DFT (PBEsol) run on rutile SnO2 in P42/mnm, relaxed from the rutile structure finished: bulk modulus = 198 GPa [observed: bulk modulus = 211.73 GPa (rutile, 298 K, isothermal, Hill average from single-crystal constants, ultrasonic pulse)]
DFT (PBEsol) run on ScAl2GaO6 in R3 finished: bulk modulus = 217 GPa
DFT (PBE) run on ZrWSi2 in P-6m2 finished: bulk modulus = 147 GPa
SevenNet-0 (machine-learned potential) run on cubic perovskite CsCdCl3 finished: bulk modulus = 31 GPa
MACE-MPA-0+D3(BJ) (machine-learned potential) run on GeSSe in P3m1 finished: bulk modulus = 44 GPa
PET-OMAD-S (machine-learned potential) run on In3GaAs2Sb2 in P-4m2 finished: bulk modulus = 48 GPa
DFT (PBE) run on ordered Cd0.5Zn0.5S in P3m1 finished: bulk modulus = 59 GPa
DFT (PBE) run on Ru in Fm-3m finished: bulk modulus = 307 GPa [observed: Ru (P63/mmc): bulk modulus = 320.8 GPa (298 K, isothermal)]
PET-MAD-S 1.6 (machine-learned potential) run on MgAl in P4/mmm finished: bulk modulus = 56 GPa
DFT-LDA run on GePbC2 in P-6m2 finished: bulk modulus = 73 GPa
PET-MAD-S 1.6 (machine-learned potential) run on Ti6CN5 in P2/m finished: bulk modulus = 249 GPa
rigid-ion Morse (force field) run on Mg4Zn3O7 in R-3m finished: bulk modulus = 177 GPa
PET-OMat-S (machine-learned potential) run on MnCo2Ge in Fm-3m finished: bulk modulus = 201 GPa
PET-OMat-S (machine-learned potential) run on CaFeCoP2 in I-4m2 finished: bulk modulus = 69 GPa
PET-OMAD-S (machine-learned potential) run on CdMg4S5 in R3m finished: bulk modulus = 57 GPa
SevenNet-l3i5 (machine-learned potential) run on TiSiO4 in P2 finished: bulk modulus = 61 GPa
MACE-MPA-0 (machine-learned potential) run on ZrWO5 in P1 finished: bulk modulus = 161 GPa
PET-OMat-S (machine-learned potential) run on CdHg5Se6 in Pm finished: bulk modulus = 41 GPa
PET-MAD-S 1.6 (machine-learned potential) run on BeHgS2 in P4/mmm finished: bulk modulus = 87 GPa
DFT-LDA run on Ni3Sn2Bi2 in Cm finished: bulk modulus = 110 GPa
RPBE run on C15 ZrZn2 in Fd-3m finished: bulk modulus = 103 GPa
SevenNet-0 (machine-learned potential) run on Ge4Te3Se in Pm-3m finished: bulk modulus = 62 GPa
PET-OMat-S (machine-learned potential) run on Ga6Al2P7As in P3m1 finished: bulk modulus = 76 GPa
PET-OMat-S (machine-learned potential) run on TiCo2Al2 in I4/mmm finished: bulk modulus = 134 GPa